DFT results

rhombohedral ordered In0.75Ga0.25Sb [R3m] was studied in r²SCAN (remark: without LO-TO splitting), where its top optical phonon equals 207 cm-1.